DFT results

[DFT-PBEsol] LiBi₂NbO₆ in R3, #146: elastic constant C33 = 82.24 GPa, elastic constant C44 = 31.74 GPa, Poisson's ratio (Voigt–Reuss–Hill average) = 0.302, polycrystalline longitudinal sound velocity = 3.702 km/s, transverse wave speed cT in a polycrystalline solid = 1.972 km/s, elastic-constant Debye temperature TD = 278.0 K
[DFT-r2SCAN] CdCu₈ in I4/mmm, #139: elastic constant C33 = 175.6 GPa, elastic constant C44 = 74.33 GPa, Poisson's ratio (Voigt–Reuss–Hill average) = 0.355, polycrystalline longitudinal sound velocity = 4.718 km/s, transverse wave speed cT in a polycrystalline solid = 2.237 km/s, elastic-constant Debye temperature TD = 323.9 K
[GFN1-xTB (tight binding)] ScB₆As₇ in R3, #146, in the AlB₆As₇ lattice: elastic constant C33 = 226.3 GPa, elastic constant C44 = 62.65 GPa, Poisson's ratio (Voigt–Reuss–Hill average) = 0.267, polycrystalline longitudinal sound velocity = 6.159 km/s, transverse wave speed cT in a polycrystalline solid = 3.473 km/s, elastic-constant Debye temperature TD = 476.1 K
[DFT-r2SCAN] TiGaBr₆ in R3̄, #148: elastic constant C33 = 65.84 GPa, elastic constant C44 = 25.39 GPa, Poisson's ratio (Voigt–Reuss–Hill average) = 0.187, polycrystalline longitudinal sound velocity = 3.455 km/s, transverse wave speed cT in a polycrystalline solid = 2.143 km/s, elastic-constant Debye temperature TD = 234.6 K